DFT results

According to HSE12s, monoclinic NiCo3Rh2 (No. 12) (+2% uniaxial strain along [001], other dimensions held) has a N(E) within ~0.2 eV of E_F of 0.301 states/eV per atom, a spin polarisation near the Fermi level of -8.57 %, a largest atomic spin magnetic moment of 2.566 Bohr magnetons, an E(ε) − E(0) of 3.011 meV/atom and a tension-positive uniaxial stress of 3.502 GPa. At the OFR2 level, trigonal NbHfN2 (No. 164) shows a N(E) within ~0.2 eV of E_F of 0.269 states/eV per atom. According to vdW-DF-cx, tetragonal ordered PdIn0.5Al0.5 (No. 123) has a N(E) within ~0.2 eV of E_F of 0.334 states/eV per atom. According to r²SCAN, Ta3Mo2 (I4/mmm) has a N(E) within ~0.2 eV of E_F of 0.858 states/eV per atom. According to r²SCAN, Mo2PtRh (Pmm2) has a N(E) within ~0.2 eV of E_F of 0.545 states/eV per atom, a mean Fermi velocity ⟨v_F⟩ of 5.613 10⁵ m/s, a direction-averaged Drude plasma frequency of 6.056 eV and a bulk resistivity × MFP, directional mean of 8.524 10⁻¹⁶ Ω m². According to r2SCAN+SOC, trigonal SnInAuAg3 (No. 156) (on the lattice of Pd3AuInSn) has a N(E) within ~0.2 eV of E_F of 0.290 states/eV per atom. At the OFR2 level, rhombohedral Pb2RuBaO6 (No. 148) shows a N(E) within ~0.2 eV of E_F of 0.303 states/eV per atom, a spin polarisation near the Fermi level of 63.08 % and a largest atomic spin magnetic moment of 1.319 Bohr magnetons. According to r²SCAN, cubic Cu3ZrS4 (No. 215) (remark: doubtful: the average over energy may be far from the value at the Fermi level itself, and can even change the other way) has a N(E) within ~0.2 eV of E_F of 1.031 states/eV per atom. According to AM05, tetragonal Zr4CN (No. 119) (on the lattice of Ti4CN) has a N(E) within ~0.2 eV of E_F of 0.433 states/eV per atom. At the HSE06 level, Cr2SiMoC4 (P3m1) shows a N(E) within ~0.2 eV of E_F of 0.235 states/eV per atom, a spin polarisation near the Fermi level of 11.99 % and a largest atomic spin magnetic moment of 2.433 Bohr magnetons. At the PBEsol level, VPd2Ni2 (C2/m) shows a N(E) within ~0.2 eV of E_F of 1.230 states/eV per atom, a Voigt–Reuss–Hill shear modulus of 78.26 GPa, a modulus of elasticity (Hill average) of 210.2 GPa, a Poisson's ratio from the Hill-averaged bulk and shear moduli of 0.343, an isotropic aggregate V_P of 5.684 km/s and a polycrystalline transverse sound velocity of 2.779 km/s. At the HSE06 level, cubic NbTiK2O6 (No. 225) shows a N(E) within ~0.2 eV of E_F of 0.381 states/eV per atom.